Computed values

r2SCAN+rVV10 gives In5P3Te3 [Pmm2] a shear modulus of 23.3 GPa, a Young's modulus of 59.7 GPa, a Poisson ratio of 0.28, a density of 5.31 g/cm³, a hydrostatic bulk modulus of 46.0 GPa and a universal anisotropy index of 0.90.
r2SCAN meta-GGA predicts that ScMoB3 [Cmcm] has a shear modulus of 224 GPa, a Young's modulus of 517 GPa, a Poisson ratio of 0.15, a density of 5.79 g/cm³, a hydrostatic bulk modulus of 248 GPa and a universal anisotropy index of 0.15.
Experimentally, Sn2P2Se6 (phase not stated) has a density of 5.08 g/cm³ (monoclinic). r2SCAN+rVV10 predicts that tin hexaselenohypodiphosphate [Pc] has a shear modulus of 13.6 GPa, a Young's modulus of 33.8 GPa, a Poisson ratio of 0.24, a density of 4.90 g/cm³, a hydrostatic bulk modulus of 21.0 GPa and a universal anisotropy index of 0.80.
When TiBe2 (Fd-3m) is measured, the density is 3.23 g/cm³. r2SCAN meta-GGA gives titanium diberyllide [Fd-3m] a shear modulus of 119 GPa, a Young's modulus of 273 GPa, a Poisson ratio of 0.14, a density of 3.29 g/cm³, a hydrostatic bulk modulus of 128 GPa and a universal anisotropy index of 0.04.
r2SCAN meta-GGA predicts that Rh4Zn3Sb [I4/mmm] has a shear modulus of 84.8 GPa, a Young's modulus of 222 GPa, a Poisson ratio of 0.31, a density of 10.7 g/cm³, a hydrostatic bulk modulus of 194 GPa and a universal anisotropy index of 0.15.
r2SCAN+rVV10 predicts that Ag3VSe4 [P-43m] has a shear modulus of 7.6 GPa, a Young's modulus of 20.6 GPa, a Poisson ratio of 0.36, a density of 5.09 g/cm³, a hydrostatic bulk modulus of 24.0 GPa and a universal anisotropy index of 2.2.
r2SCAN meta-GGA predicts that Y3Mg3Pd2Au [P-62m] has a shear modulus of 18.2 GPa, a Young's modulus of 50.6 GPa, a Poisson ratio of 0.39, a density of 6.30 g/cm³, a hydrostatic bulk modulus of 76.0 GPa and a universal anisotropy index of 0.59.
r2SCAN meta-GGA gives Sr2CuO2Cl [R-3m] a shear modulus of 20.6 GPa, a Young's modulus of 54.9 GPa, a Poisson ratio of 0.34, a density of 3.99 g/cm³, a hydrostatic bulk modulus of 55.5 GPa and a universal anisotropy index of 0.37.